Simulation summary

| compound | system | theory | remark | log10(R_Ru(0001)/R_SiOCH) for uptake at 150 °C | log10(R_Ru(0001)/R_SiOCH) for uptake at 250 °C | log10(R_Ru(0001)/R_SiOCH) for uptake at 350 °C |
|---|---|---|---|---|---|---|
| bare Ru(0001) surface versus a methylated amorphous SiO2 surface used to model SiOCH, with 2.8 Si-CH3 and 1.4 OH per nm² | initial uptake of (benzene)(1,3-cyclohexadiene)ruthenium after the inhibitor bis(dimethylamino)dimethylsilane (100 Pa; a full layer wherever it stays), precursor pressure at the surface 10 Pa | transition-state theory on r2SCAN+rVV10 (no better than guessing on published processes) | this method missed its lab check on sticking probabilities; first steps on ideal surfaces, not a film's selectivity; one patch of a glass that a learned potential made; the slab may have a lower form; this approach missed its lab check on selectivity; uptake on Ru(0001) may be too high; uptake on SiOCH may be too low | 20.3 | 16.7 | 14.5 |